Computed values

At the DFT-HSE06 level, Tl4Cr2F2ICl5 (C2/m, #12) (remark: doubtful: it includes the strain energy of another functional's geometry) shows a mixing enthalpy with respect to Immm Tl2CrFCl3 and Immm Tl2CrFI3 of 23.71 meV atom⁻¹.